With MS0, we obtain for TiZnF6 (space group Fm-3m) an enthalpy of formation of -3.04 eV/atom. With LDA, we obtain for BaKSb (space group P63/mmc) an enthalpy of formation of -0.82 eV/atom. With AM05, we obtain for ordered In0.75Al0.25As (space group P3m1) an enthalpy of formation of -0.25 eV/atom. With r2SCAN+D3(BJ), we obtain for ordered MgSe0.125S0.125Te0.75 (space group Pm) (remark: doubtful: it includes the strain energy of another functional's geometry) an enthalpy of formation of -1.16 eV/atom.